First-principles data

At the r²SCAN+rVV10//rev-vdW-DF2 level, SiH3OC(CH3)(CHC(CH3)(O)) adsorbed on Ru/Si-terminated CsCl-type RuSi(110) (remark: the same calculation in rev-vdW-DF2 missed its lab check on binding energies; a lower, chelated state may have been missed) shows a harmonic-oscillator adsorption free energy at 10 Pa, 200 °C of -0.83 eV, a harmonic-oscillator adsorption free energy at 10 Pa, 300 °C of -0.49 eV and a harmonic-oscillator adsorption free energy at 10 Pa, 400 °C of -0.16 eV.

According to r²SCAN+rVV10//rev-vdW-DF2, MoCl5 adsorbed on Si-terminated hexagonal MoSi2(10-11) (remark: the same calculation in rev-vdW-DF2 missed its lab check on binding energies; the surface itself rearranges) has a harmonic-oscillator adsorption free energy at 10 Pa, 200 °C of -1.96 eV, a harmonic-oscillator adsorption free energy at 10 Pa, 300 °C of -1.66 eV and a harmonic-oscillator adsorption free energy at 10 Pa, 400 °C of -1.36 eV.

At the r²SCAN+rVV10//rev-vdW-DF2 level, AlH2F adsorbate on Al3Ti(110), Al-terminated (remark: the same calculation in rev-vdW-DF2 missed its lab check on binding energies) shows a harmonic-oscillator adsorption free energy at 10 Pa, 200 °C of -0.82 eV, a harmonic-oscillator adsorption free energy at 10 Pa, 300 °C of -0.56 eV and a harmonic-oscillator adsorption free energy at 10 Pa, 400 °C of -0.31 eV.

According to optB88-vdW//rev-vdW-DF2, SiF3N(CH3)2 adsorbate on CoSi2(111), Si-terminated (remark: the same calculation in rev-vdW-DF2 missed its lab check on binding energies) has a harmonic-oscillator adsorption free energy at 10 Pa, 200 °C of 0.70 eV, a harmonic-oscillator adsorption free energy at 10 Pa, 300 °C of 0.97 eV and a harmonic-oscillator adsorption free energy at 10 Pa, 400 °C of 1.23 eV.